Compound; Space group; Case; Theory; Remark; Result
(0001) Mg4IrPdSi2 surface; P-6m2, hexagonal; top layer Mg, then PdSi; r2SCAN; -; E_vac − EF 2.1 eV
Nd2AlGe6; C2/m; (110) surface, ending in 2 Ge over Ge; r2SCAN; -; mean tensile surface stress (τ11 + τ22)/2 1.4 N/m
WFe2; P63/mmc; dilute S solute; r2SCAN; it replaces Fe; "enthalpy of solution at saturation 1.61 eV; misfit volume ΔV -1.3 Å³ per solute atom"
(001) Ca2AuSi2 surface; C2/m, monoclinic; top layer Au, then Ca; r2SCAN; -; E_vac − EF 3.4 eV
Nb5Se4; I4/m, tetragonal; isolated Cu solute atom; r2SCAN; "it replaces Se; with a chemical potential of -1.76 eV for the replaced atom"; impurity solution energy relative to its pure element 1.05 eV
ZnSe; -; hydrogen interstitial migration, 1+ charge state; r2SCAN; -; migration energy (Em) for three-dimensional transport 0.54 eV
(100) perovskite-type SmRh3B surface; -; top layer Rh2B, then SmRh; r2SCAN; -; E_vac − EF 5.3 eV
(211) Ba4Bi3 surface; I-43d, cubic; top layer half a plane of Ba, then Ba and Bi; r²SCAN+rVV10; -; "surface energy γ̄ (mean of top and bottom surfaces) 0.62 J/m2; mean surface stress (fxx + fyy)/2 (tension positive) 0.3 N/m"